{"formula": "amorphous SiO2 with 4.1 OH per nm²", "case": "Cl atom (in a molecule with no bond to the surface; bonded to Si; accepting 2 H bonds from O) of intact adsorbed SiMe3Cl, coverage 0.69 per nm²", "xc": "r²SCAN on r²SCAN+rVV10 geometries", "remark": "one small patch, and a learned potential made the glass; the surface is metastable, as it has a lower form", "atoms-in-molecules (AIM) charge on Cl in the ground state [e]": -0.77, "final-state Bader charge of Cl, including the core-hole charge [e]": -0.01, "adsorbate's uptake of Bader electrons in response to core ionisation (overstates the charge transfer)": 0.09}
{"formula": "clean (0001) surface of ruthenium", "case": "Cl atom (bonded to Nb) of intact adsorbed NbCl5, adsorbate coverage of 0.99 per nm²", "xc": "r²SCAN on r²SCAN+rVV10 geometries", "remark": "a charge-transfer final state, so the main line may lie higher", "final-state Bader charge of Cl, including the core-hole charge [e]": 0.01, "adsorbate's uptake of Bader electrons in response to core ionisation (overstates the charge transfer)": 0.87}
{"formula": "a-Al2O3 (7.2 OH/nm²)", "case": "Cl atom (bonded to Si; one of 2 alike) of intact adsorbed SiHCl3, adsorbate coverage of 0.90 per nm²", "xc": "r²SCAN on r²SCAN+rVV10 geometries", "remark": "one small patch, and a learned potential made the glass; the surface is metastable, as it has a lower form; at best metastable, as a reacted form is lower; a bond of the surface opens", "atoms-in-molecules (AIM) charge on Cl in the ground state [e]": -0.74, "final-state Bader charge of Cl, including the core-hole charge [e]": 0.03, "adsorbate's uptake of Bader electrons in response to core ionisation (overstates the charge transfer)": 0.11}
{"formula": "Si(110), with one H on each top Si atom", "case": "Cl atom (in ClMoO2; bonded to Mo) of the adsorbed product of the step Si-H* + MoO2Cl2 → Si-MoO2Cl* + HCl, coverage 0.80 per nm²", "xc": "r²SCAN on r²SCAN+rVV10 geometries", "remark": "the product may have lower forms; less sure, as electrons probably drifted into a level that the hole pulls down", "final-state Bader charge of Cl, including the core-hole charge [e]": 0.10, "adsorbate's uptake of Bader electrons in response to core ionisation (overstates the charge transfer)": 0.45}